VTaNb2N4 in P-6m2, P-6m2 order with 9% unlike pairs / PET-OMat-S (machine-learned potential) / incompressibility: 318 GPa
lithium ditungstate in P-1, ε_biax = +2% in the (001) plane, all other strains zero / GGA-PBEsol (remark: doubtful) / directionally averaged hole effective mass (harmonic mean): 5.903 m₀